* Sn₂CdMgSe₄ (space group Cmmm, #65), -0.8% strain applied along the [001] axis: PBE longest Mg–neighbour distance in the first coordination sphere 2.876 Å, avg. transverse strain εT 0.254 %
* ZnMgSiO₄ (space group Imma, #74), +2.4% strain applied along the [010] axis: r2SCAN longest Mg–neighbour distance in the first coordination sphere 2.084 Å, avg. transverse strain εT -0.667 %
* ZnMgF₄ (space group Cmmm, #65), +1.6% strain applied along the [010] axis: LDA longest Mg–neighbour distance in the first coordination sphere 1.981 Å, avg. transverse strain εT -0.315 %
* HT-clinoenstatite magnesium metasilicate, +3% biaxial strain parallel to (001): r2SCAN longest Mg–neighbour distance in the first coordination sphere 2.398 Å, lattice strain perpendicular to the (001) planes -1.717 %
* MgZn2O3 (space group Imm2), +2% uniaxial strain along [010]: PBE longest Mg–neighbour distance in the first coordination sphere 1.994 Å, avg. transverse strain εT -0.722 %
* Pb₂MgS₂Se (space group Imm2, #44), -1.5% biaxial strain parallel to (001): PBEsol longest Mg–neighbour distance in the first coordination sphere 2.895 Å, lattice strain perpendicular to the (001) planes 1.097 %
* CdMg₃N₂I₂ (space group Cmm2, #35): PBEsol longest Mg–neighbour distance in the first coordination sphere 2.051 Å
* CoMgO₂ (space group Pmmm, #47), -1% biaxial strain parallel to (100): LDA longest Mg–neighbour distance in the first coordination sphere 2.057 Å, lattice strain perpendicular to the (100) planes 0.802 %
* MgZn3O4 (space group Pm), -0.75% biaxial strain in the (010) plane: r2SCAN longest Mg–neighbour distance in the first coordination sphere 1.959 Å, lattice strain perpendicular to the (010) planes 0.728 %
* ZnCd₂MgO₄ (space group Cm, #8), -1.5% strain applied along the [100] axis: PBEsol longest Mg–neighbour distance in the first coordination sphere 2.042 Å, avg. transverse strain εT 0.618 %
* CdMg₃F₈ (space group Cmmm, #65): PBEsol longest Mg–neighbour distance in the first coordination sphere 2.050 Å
* ZnMg₃O₄ (space group Cmmm, #65), +2.4% biaxial strain parallel to (001): PBEsol longest Mg–neighbour distance in the first coordination sphere 2.163 Å, lattice strain perpendicular to the (001) planes -1.161 %
* forsterite (magnesium orthosilicate) (space group Pnma, #62), pressure: 6 GPa: PBEsol longest Mg–neighbour distance in the first coordination sphere 2.169 Å, volume change -4.255 %
* Zn₃Mg₂O₅ (space group Imm2, #44): r2SCAN longest Mg–neighbour distance in the first coordination sphere 1.970 Å
* Zn₂Cd₃Mg₃O₈ (space group Pmm2, #25), +1.5% biaxial strain parallel to (001): r2SCAN longest Mg–neighbour distance in the first coordination sphere 2.350 Å, lattice strain perpendicular to the (001) planes -1.133 %
* Mg₂GeO₂Se₂ (space group Cm, #8), -3% strain applied along the [010] axis: PBEsol longest Mg–neighbour distance in the first coordination sphere 2.122 Å, avg. transverse strain εT 0.279 %